HfNbTi2Si4 (space group #47), at 7.5 GPa by r²SCAN → DOS near E_F (about ±0.2 eV) 0.480 states/eV per atom
TiN (titanium mononitride) by WC → DOS near E_F (about ±0.2 eV) 0.422 states/eV per atom, ⟨v_F⟩ 7.065 10⁵ m/s
Fe2PtNi (space group Pmmm), +1.6% biaxial strain in the (010) plane, other dimensions held by LAK → DOS near E_F (about ±0.2 eV) 0.585 states/eV per atom, ⟨v_F⟩ 4.579 10⁵ m/s, DOS spin polarization near E_F -59.81 %, largest on-site spin moment 3.164 μB
La2Ni2In (space group #127), +1.5% shear strain between [110] and [001] by PBEsol → DOS near E_F (about ±0.2 eV) 0.661 states/eV per atom, E(ε) − E(0) 0.624 meV atom⁻¹, τ_shear 0.618 GPa